First-principles data

With vdW-DF-C09, we obtain for LaYP2 (P4/mmm, No. 123) (remark: doubtful: it includes the strain energy of another functional's geometry) an enthalpy of mixing ΔH_mix from the Fm-3m end members LaP and YP of 52.22 meV/atom.